{"formula": "ThAu", "sg": "Cmcm", "case": "with the lattice vectors of ThRh", "xc": "r²SCAN", "bulk modulus B [GPa]": 141}